First-principles data

[r²SCAN] As3 N1 Si3 (P6_3/m), (0001)-oriented surface, 7.7 Å slab: ionization potential = 4.98 eV